formula	space group	theory	n(589 nm) at 50° from c	refractive index for 589 nm light polarised at an angle of 38° to the a-axis	n(589 nm) at 40° from c
In₂ZnSeS₃	P1	r2SCAN+rVV10 shifted to the HSE06 gap	2.58	2.61	2.64